First-principles data

rutile TiO2 with 1 Nd for Ti and 1 interstitial H in 16 formula units, lowest arrangement found, stress-free, space group P1 / r2SCAN+rVV10 (remark: not checked against measurements; the rutile cell is partly reconstructed; the rutile cell can't hold a distortion that may lower it; 4f levels left out) / share of O in the valence band edge 0.98 / share of Ti in the conduction band edge 0.94 / share of O in the conduction band edge 0.05